Formula	Case	Method	Remark	Molecular adsorption energy (negative if bound) [eV]
methyl-functionalized amorphous SiO₂ (model of SiOCH) with 2.8 Si-CH₃/nm² and 1.4 OH/nm²	WF6 adsorbed, supercell area of 1.45 nm²	optB88-vdW//r2SCAN+rVV10	not checked against measurements; one patch of a glass that a learned potential made; the slab may have a lower form	-0.62